Simulation summary

At the DFT-HSE06 level, Ga4AlN3Sb2 (space group R3m) (remark: doubtful) shows a DOS near EF (about ±0.2 eV) of 0.128 states/eV per atom.